Calculated properties

crystal	symmetry	theory	remark	net magnetic moment [μB/atom]
cubic InAuMgLi	F-43m	DFT (PBEsol)	-	0.00
orthorhombic ScTeCl	Pmmn	r2SCAN+rVV10	-	0.00
2H-NbLiSe2	-	r2SCAN+rVV10	-	0.00
MnPd2As	Fm-3m	r2SCAN meta-GGA	-	1.09
orthorhombic Al7Ga2	Cmmm	r2SCAN meta-GGA	-	0.00
rhombohedral TiHf2C2F2	R-3m	r2SCAN+rVV10	-	0.00
monoclinic SrNF	C2/m	r2SCAN+rVV10	-	0.00
IrPt2B3	P-6m2	r2SCAN meta-GGA	-	0.00
LiMg2In	I4/mmm	DFT (PBE)	-	0.00
orthorhombic potassium azide (KN3)	Pnnm	r2SCAN+rVV10	-	0.00
Sc2IrIn	P4/mmm	r2SCAN meta-GGA	-	0.00
MnSe	P4/nmm	r2SCAN+rVV10	-	0.00
Mg2HgSb2	P3m1	r2SCAN+rVV10	-	0.00
V5Pt	C2/m	r2SCAN meta-GGA	-	0.00
rhombohedral Cu3RbCl4	R32	r2SCAN+rVV10	-	0.00
IrCuBe2	P4/mmm	r2SCAN meta-GGA	-	0.00
tetragonal Zn3Te	P4/mmm	r2SCAN+rVV10	-	0.00
cubic PbSr3Se4	Pm-3m	r2SCAN+rVV10	-	0.00
cubic K3SbO3	P213	r2SCAN meta-GGA	-	0.00
cubic MnCs2Cl6	Fm-3m	r2SCAN+rVV10	-	0.00
rhombohedral Zr4CN3	R-3m	DFT (PBEsol)	-	0.00
Tl2PbGeI6	R3	r2SCAN meta-GGA	-	0.00
tetragonal silver copper selenide (AgCuSe)	P4/nmm	r2SCAN meta-GGA	-	0.00
rhombohedral Cu3RhYb2	R-3m	r2SCAN meta-GGA	-	0.00
trigonal Au2LaNaSb2	P-3m1	r2SCAN+rVV10	-	0.00
cubic Fr2SiF6	Fm-3m	HSE06 hybrid DFT	-	0.00
rhombohedral Cd3BO3As	R3c	r2SCAN meta-GGA	-	0.00
tetragonal Ga3MgEr	I-4m2	r2SCAN meta-GGA	4f moments left out	0.00
monoclinic YGeSbO6	Cm	HSE06 hybrid DFT	-	0.00
CaPd2Al2	I4/mmm	DFT (PBEsol)	-	0.00
tetragonal Mo2LaTlO8	P4/nnc	r2SCAN meta-GGA	-	0.00
tetragonal GaLuCsF7	P4mm	r2SCAN meta-GGA	-	0.00